Computed values

amorphous InGaZnO4, In atom (with a share of the trapped electrons; neighbours O at 2.19, 2.23, 2.35 and 2.36 Å; nearest metal Zn at 2.69 Å; 3.23 Å from the defect) at interstitial H (charge -1; as a hydroxyl; nearest metals Ga at 2.5 Å, In at 2.6 Å, Zn at 2.8 Å, Zn at 2.9 Å and In at 3.1 Å) by DFT-r2SCAN (remark: a learned potential made the glass; it may ionize in a larger cell; metals trap two of the electrons, and in HSE06 such forms are almost never as stable as charge +1) → excess s-electron population in the atomic sphere over that of the same atom in the absence of the defect 0.18
dinickel silicide (Ni2Si) (Pnma), (110) surface plane, outer planes as cut: Ni/Ni/Ni/Si at depths of 0.0/0.2/0.6/0.8 Å, axes: 5.0 × 3.7 × 7.0 Å by RPBE//rev-vdW-DF2 (remark: not checked against measurements) → electron work function 4.44 eV [observed: Ni2Si (Pnma): work function 4.94 eV]